Q: What does r2SCAN give for Sn4SSeTe2 [C2/m]?
A: The D_calc is 6.037 g/cm3, the nearest-neighbor distance averaged over all atoms is 3.012 Å, the a is 14.34 Å, the unit-cell parameter b is 4.352 Å, the c-axis lattice parameter is 7.528 Å and the β (conventional cell) is 100.1 °.

Task: estimate the rMS-RPBEl result for Al₄BInP₆ [Cm].
Answer: median optical transition energy 5.012 eV

Q: What does r2SCAN give for Ti3Al7 [C2/m] (-1.2% biaxial strain in the (001) plane)?
A: The mean atomic volume is 15.4 A^3/atom.

Q: What does HSE06 give for MoNb₂O₈ [Cmm2] (ε_[010] = -3.6%, uniaxial)?
A: The mean atomic volume is 13.7 A^3/atom.

Q: What does PBEsol give for MgPb₄Se₄Te [R3m]?
A: The ΔH_f is -0.61 eV/atom.

Q: What does r2SCAN give for BiSc₂Se₃Y₂ [Cmmm]?
A: The D_calc is 6.168 g/cm3, the nearest-neighbor distance averaged over all atoms is 2.823 Å, the a is 8.129 Å, the unit-cell parameter b is 11.67 Å, the c-axis lattice parameter is 4.050 Å and the mean distance between the selenium site and the 6 closest atoms is 2.847 Å.

Q: What does WC give for CdMg₂S₅Zn₂ [I-4m2]?
A: The lowest Γ-point phonon frequency excluding acoustic modes (imaginary reported as negative) is 43.38 cm-1.

Q: What does r2SCAN give for Cs₂Se₃SnTeZn [Cm]?
A: The hole eff. mass (directional harmonic avg.) is 0.635 m_e.

Q: What does r2SCAN+rVV10+SOC give for CaIn2Sb [P4/mmm] (at 4.5 GPa)?
A: The density of electronic states g(E) within roughly 0.2 eV on either side of the Fermi level is 0.399 states/eV per atom.

Task: estimate the r2SCAN result for C₈H₃₂N₄O₁₆P₄ [I-4] (P = 1 GPa) (remark: doubtful).
Answer: hole eff. mass (directional harmonic avg.) 8.204 m_e

Task: estimate the PBEsol result for N₃NbTiV [P3m1].
Answer: D_calc 6.851 g/cm3, nearest-neighbor distance averaged over all atoms 2.096 Å, a 2.974 Å, c-axis lattice parameter 7.394 Å and mean distance between the niobium site and the 6 closest atoms 2.177 Å

Task: estimate the RS-DDH result for BrF₂K [R-3m].
Answer: theoretical minimum direct band gap 6.967 eV